[r²SCAN] amorphous mixed oxide of indium, gallium and zinc in the atomic proportions 4:2:3, In atom (bonded to 6 O; 2.89 Å from the defect) at interstitial H (charge +1; as a hydroxyl; nearest metals Zn at 2.5 Å, Zn at 2.7 Å, Zn at 2.8 Å, In at 2.9 Å and Ga at 3.6 Å) (remark: such values missed their lab check, which had only other elements; a learned potential made the glass): nuclear quadrupole interaction constant C_Q(¹¹⁵In) = -162 MHz, ηQ = 0.19
[LAK on r²SCAN geometries] amorphous phase of InGaZnO4 (270 K/ps quench), In atom (bonded to 6 O at 2.08 to 2.37 Å), non-defective cell, melt-quench realization 5 (remark: such values missed their lab check, which had only other elements; a learned potential made the glass; the sign means little, as η is near 1): nuclear quadrupole interaction constant C_Q(¹¹⁵In) = -126 MHz
[HSE06 on r²SCAN geometries] amorphous mixed oxide of indium, gallium and zinc in the atomic proportions 3:2:1, In atom (bonded to 5 O; 3.69 Å from the defect) at interstitial H (charge -1; as H on metal; nearest metals Ga at 1.6 Å, In at 2.5 Å, In at 2.7 Å, Ga at 3.2 Å and Ga at 3.3 Å) (remark: such values missed their lab check, which had only other elements; a learned potential made the glass; usually not the lowest form at this charge; includes a lasting rearrangement of the glass): nuclear quadrupole interaction constant C_Q(¹¹⁵In) = 82 MHz
[r²SCAN] amorphous mixed oxide of indium, gallium and zinc in the atomic proportions 1:1:2, In atom (bonded to 5 O; 3.76 Å from the defect) at an O vacancy holding one H (charge +1; as H on metal; the missing O was bonded to 1 In and 2 Zn; nearest metals Zn at 1.8 Å, In at 2.0 Å, Zn at 2.8 Å, Zn at 2.9 Å and Zn at 3.0 Å) (remark: such values missed their lab check, which had only other elements; a learned potential made the glass): nuclear quadrupole interaction constant C_Q(¹¹⁵In) = 285 MHz, ηQ = 0.45
[HSE06 on r²SCAN geometries] amorphous indium-zinc oxide (1:2 In:Zn), In atom (bonded to 5 O; 3.27 Å from the defect) at an O vacancy holding one H (charge -1; as H on metal; the missing O was bonded to 4 In; nearest metals In at 1.9 Å, In at 2.2 Å, In at 2.3 Å, In at 2.7 Å and Zn at 2.9 Å) (remark: such values missed their lab check, which had only other elements; a learned potential made the glass; it may ionize in a larger cell; metals trap two of the electrons, and in HSE06 such forms are almost never as stable as charge +1): nuclear quadrupole interaction constant C_Q(¹¹⁵In) = -219 MHz
[r²SCAN] amorphous indium-zinc oxide (1:5 In:Zn), In atom (bonded to 5 O; to 6 O without the defect; 2.51 Å from the defect) (the higher in coupling of 2 such) at an O vacancy (charge +2; the missing O was bonded to 3 In and 2 Zn; nearest metals In at 2.5 Å, In at 2.5 Å, Zn at 2.5 Å, In at 2.6 Å and Zn at 2.7 Å) (remark: such values missed their lab check, which had only other elements; a learned potential made the glass): nuclear quadrupole interaction constant C_Q(¹¹⁵In) = 181 MHz, ηQ = 0.17
[HSE06 on r²SCAN geometries] amorphous In-Zn oxide (In:Zn = 5:1), In atom (bonded to 5 O; 2.26 Å from the defect) at an O vacancy holding one H (charge +1; as H on metal; the missing O was bonded to 4 In; nearest metals In at 2.2 Å, In at 2.3 Å, In at 2.5 Å, In at 2.7 Å and Zn at 2.9 Å) (remark: such values missed their lab check, which had only other elements; a learned potential made the glass): nuclear quadrupole interaction constant C_Q(¹¹⁵In) = -208 MHz
[r²SCAN with semicore states] amorphous In-Ga-Zn oxide (In:Ga:Zn = 5:1:3), In atom (bonded to 6 O at 2.13 to 2.27 Å) (the higher in coupling of 2 such), defect-free, quenched sample 2 (remark: such values missed their lab check, which had only other elements; a learned potential made the glass): nuclear quadrupole interaction constant C_Q(¹¹⁵In) = 140 MHz
[r²SCAN] amorphous In-Ga-Zn oxide (In:Ga:Zn = 2:2:1), In atom (bonded to 5 O; to 6 O without the defect; 3.18 Å from the defect) at interstitial H (charge -1; as H on metal; nearest metals Ga at 1.7 Å, Zn at 1.7 Å, In at 3.0 Å, Ga at 3.0 Å and In at 3.2 Å) (remark: such values missed their lab check, which had only other elements; a learned potential made the glass; usually not the lowest form at this charge; includes a lasting rearrangement of the glass): nuclear quadrupole interaction constant C_Q(¹¹⁵In) = -197 MHz, ηQ = 0.81
[HSE06 on r²SCAN geometries] amorphous indium-gallium oxide (2:1 In:Ga), In atom (bonded to 6 O; 3.80 Å from the defect) at interstitial H (charge +1; as a hydroxyl; nearest metals In at 2.4 Å, In at 2.6 Å, In at 2.7 Å, In at 2.7 Å and Ga at 2.9 Å) (remark: such values missed their lab check, which had only other elements; a learned potential made the glass): nuclear quadrupole interaction constant C_Q(¹¹⁵In) = 216 MHz
[LAK on r²SCAN geometries] amorphous In-Zn oxide (In:Zn = 2:1), In atom (bonded to 4 O; to 5 O without the defect; 2.74 Å from the defect) at an O vacancy (charge +2; the missing O was bonded to 3 In and 1 Zn; nearest metals In at 2.1 Å, In at 2.2 Å, Zn at 2.3 Å, In at 2.7 Å and Zn at 3.2 Å) (remark: such values missed their lab check, which had only other elements; a learned potential made the glass; includes a lasting rearrangement of the glass): nuclear quadrupole interaction constant C_Q(¹¹⁵In) = -339 MHz
[LAK on r²SCAN geometries] amorphous mixed oxide of indium, gallium and zinc in the atomic proportions 5:1:6, In atom (bonded to 6 O; 3.01 Å from the defect) at interstitial H (charge +1; as a hydroxyl; nearest metals Zn at 2.3 Å, In at 2.4 Å, In at 2.5 Å, Zn at 2.6 Å and In at 3.0 Å) (remark: such values missed their lab check, which had only other elements; a learned potential made the glass; the sign means little, as η is near 1): nuclear quadrupole interaction constant C_Q(¹¹⁵In) = 200 MHz
[r²SCAN] amorphous indium-zinc oxide (1:3 In:Zn), In atom (bonded to 6 O; 3.48 Å from the defect) at an O vacancy holding two H (charge 0; as two H on metals; the missing O was bonded to 2 In and 2 Zn; nearest metals Zn at 1.9 Å, Zn at 2.3 Å, In at 2.4 Å, In at 2.6 Å and Zn at 2.7 Å) (remark: such values missed their lab check, which had only other elements; a learned potential made the glass; includes a lasting rearrangement of the glass; the sign means little, as η is near 1): nuclear quadrupole interaction constant C_Q(¹¹⁵In) = -161 MHz, ηQ = 0.93
[HSE06 on r²SCAN geometries] amorphous indium-gallium oxide (1:1 In:Ga), In atom (bonded to 5 O; 3.80 Å from the defect) at an O vacancy holding one H (charge +1; as H on metal; the missing O was bonded to 1 In and 3 Ga; nearest metals Ga at 1.8 Å, In at 2.0 Å, Ga at 2.5 Å, Ga at 2.7 Å and Ga at 3.0 Å) (remark: such values missed their lab check, which had only other elements; a learned potential made the glass): nuclear quadrupole interaction constant C_Q(¹¹⁵In) = -317 MHz
[LAK on r²SCAN geometries] amorphous In2O3, In atom (bonded to 4 O; to 5 O without the defect; 2.33 Å from the defect) at an O vacancy (charge 0; the missing O was bonded to 3 In; nearest metals In at 1.7 Å, In at 2.1 Å, In at 2.3 Å, In at 3.3 Å and In at 4.0 Å) (remark: such values missed their lab check, which had only other elements; a learned potential made the glass; the structure isn't a minimum in HSE06; it may ionize in a larger cell): nuclear quadrupole interaction constant C_Q(¹¹⁵In) = 229 MHz
[HSE06 on r²SCAN geometries] amorphous In-Ga-Zn oxide (In:Ga:Zn = 1:2:1), In atom (bonded to 5 O; to 6 O without the defect; 3.71 Å from the defect) at an O vacancy holding one H (charge +1; as H on metal; the missing O was bonded to 3 In and 1 Ga; nearest metals In at 1.9 Å, In at 2.5 Å, In at 2.6 Å, Ga at 2.7 Å and Zn at 3.0 Å) (remark: such values missed their lab check, which had only other elements; a learned potential made the glass; includes a lasting rearrangement of the glass): nuclear quadrupole interaction constant C_Q(¹¹⁵In) = -227 MHz